Calculated properties

When BiAlO3 (space group Cm) is calculated with HSE06+BSE, the refractive index at 589 nm including excitonic effects is 2.397.
When the barium strontium lead sulfide Ba2SrPbS4 (space group #10) is calculated with HSE06+BSE, the refractive index at 589 nm including excitonic effects is 2.709.
We ran HSE06+BSE on BN (space group F-43m) and found that its refractive index at 589 nm including excitonic effects is 2.252. When it is measured, the refractive index is 2.1 (zincblende).
When the sodium lithium telluride NaLiTe (space group #131) is calculated with HSE06+BSE, the refractive index at 589 nm including excitonic effects is 2.636.
We ran HSE06+BSE on the magnesium cadmium oxide Mg3CdO4 (space group #12) (on the lattice of Mg3ZnO4) and found that its refractive index at 589 nm including excitonic effects is 1.891.
We ran HSE06+BSE on Li2CdI4 (space group P-42m) and found that its refractive index at 589 nm including excitonic effects is 2.153.
We ran HSE06+BSE on CdHfO3 (space group R-3) (+2.4% biaxial strain in the (10-10) plane) and found that its refractive index at 589 nm including excitonic effects is 2.207.
When thortveitite-type Y2Si2O7 (+2% biaxial strain in the (001) plane, other dimensions held) is calculated with HSE06+BSE, the refractive index at 589 nm including excitonic effects is 1.849. Experimentally, unstrained Y2Si2O7 (phase not stated) has a refractive index of 1.744 (at 589 nm, greatest principal value).
We ran HSE06+BSE on Li2S (space group Pnma) (-1.5% biaxial strain in the (100) plane, other dimensions held) and found that its refractive index at 589 nm including excitonic effects is 2.392.
When h-MgO (space group P63/mmc) (at 4 GPa) is calculated with HSE06+BSE, the refractive index at 589 nm including excitonic effects is 1.785. When MgO (Fm-3m) at ambient pressure is measured, the refractive index is 1.74 (at 589 nm).
We ran HSE06+BSE on HfGe2N4 (space group #122) and found that its refractive index at 589 nm including excitonic effects is 2.620.
We ran G0W0+BSE on baddeleyite (ZrO2) (-1.2% uniaxial strain along [010]) and found that its refractive index at 589 nm including excitonic effects is 2.257. In the lab, unstrained ZrO2 (baddeleyite, P21/c) shows a refractive index of 2.2 (at 589 nm).
When Sr4S3Se (space group #221) is calculated with HSE06+BSE, the refractive index at 589 nm including excitonic effects is 2.382.
We ran HSE06+BSE on the scandium tin oxide Sc2SnO5 (space group #36) and found that its refractive index at 589 nm including excitonic effects is 2.165.
We ran HSE06+BSE on CdSO4 (space group #31) (on the lattice of MgSO4) and found that its refractive index at 589 nm including excitonic effects is 1.780.
When AlN (space group Fm-3m) (+1.6% uniaxial strain along [111]) is calculated with HSE06+BSE, the refractive index at 589 nm including excitonic effects is 2.373. Experimentally, unstrained AlN (P63mc) has a refractive index of 2.15 (at 413.3 nm).